Computed values

crystal	space group	case	observed	functional	remark	result
CaIn2Ge2(11-20) surface	P-3m1, #164	8.9-Å-thick slab	-	TM	-	density of states within about 0.2 eV of the Fermi level 0.061 states/eV per atom
Ca2RhNi3Sb4	C222	Fe substituting for Ni (4-fold site), 1 in 9	-	r²SCAN	-	substitution energy 0.53 eV
Ca3Ni6Cu2Al	C2/m	-	-	HSE	-	density of states within about 0.4 eV of the Fermi level 0.348 states/eV per atom
β-CaB2H8	P42/m, #84	neutral lithium interstitial, 44-atom host supercell	-	HSE	-	computed widest gap near the Fermi level 5.918 eV; computed gap between filled and empty levels 0.000 eV
CdI2-type NiO2	-	tin at the nickel position, sublattice concentration 1/9	-	DD-r²SCANH	-	computed widest gap near the Fermi level 2.083 eV; computed gap between filled and empty levels 2.083 eV
Sr3InRhO6	R-3c	Ni substituting for Rh, 1 in 4	-	r²SCAN	-	net spin moment of the cell 1 μB; largest spin moment on one atom 1.032 μB
Nb3Se4	P63/m, #176	lithium at the niobium position, sublattice concentration 1/12	-	SOGGA	-	density of states within about 0.4 eV of the Fermi level 0.409 states/eV per atom
InGaP2	Cm	(010) surface, 4.0 Å film	bulk Ga0.5In0.5P (alloy, F-43m): band gap 1.92 eV (298 K, totally disordered alloy, near 1:1 Ga:In)	HISS	-	computed smallest direct gap 3.088 eV
RuNiGeSi(001) surface	P21, #4	4.6-Å-thick slab	-	r²SCAN	-	density of states within about 0.2 eV of the Fermi level 0.377 states/eV per atom
MnAlF5	Cmcm	Ge substituting for Al, 1 in 6	-	GGA-PBEsol	doubtful: two programs disagree under PBEsol	substitution energy 6.28 eV
YNiB4	I4/mmm, #139	neutral yttrium vacancy defect (site 2 of 2), 24-atom host supercell	-	r²SCAN+rVV10	-	density of states within about 0.4 eV of the Fermi level 0.239 states/eV per atom
CdSnWO6	P42nm, #102	neutral oxygen vacancy defect (4-fold site), 36-atom host supercell	-	r²SCAN	-	mean outward shift of the defect site's first shell of neighbours -0.214 Å; largest shift of a host atom 0.772 Å
Sr2Ti3O8	C2/m, #12	tantalum at the titanium position (site 2 of 2), sublattice concentration 1/6	-	r²SCAN-L	doubtful: it includes the strain energy of another functional's geometry	substitution energy 1.13 eV
Au3Sb2	-	film, in (0001) orientation,, thickness ≈ 8 Å, Cu substituted for the outermost Au	-	v2-sregTM	doubtful	density of states within about 0.2 eV of the Fermi level 0.448 states/eV per atom
Au3AgSn3	R-3, #148	-	-	PET-MAD-S 1.6 (machine-learned potential)	-	formation energy -0.04 eV per atom
Mo3Ni	Pm-3n	neutral Mo vacancy, 32-atom cell, Mo-rich	-	HSE	doubtful: it includes the strain energy of another functional's geometry	formation energy 2.96 eV